{"formula": "Sr4GeSeCl2", "sg": "P2/m", "xc": "r²SCAN", "mean distance from the Cl site to its 6 nearest neighbours [Å]": 3.263}